Calculated properties

- monoclinic ZrO2 (P21/c), Ga on Zr's site next to Hf on Zr's site, charge 0, spin 1/2, about C1 symmetry, nucleus: Zr with 7 O at 2.05 to 2.29 Å, 2.29 Å from the atom with the most spin: HSE06 (remark: a lower, rearranged state exists) quadrupole coupling eQVzz/h of ⁹¹Zr -35.4 MHz, field-gradient asymmetry η 0.32, net spin on the atom (in its Voronoi cell) -0.012 electrons, net s spin on the atom (in its PAW sphere) -0.002 electrons, net p spin on the atom (in its PAW sphere) -0.001 electrons, net d spin on the atom (in its PAW sphere) -0.009 electrons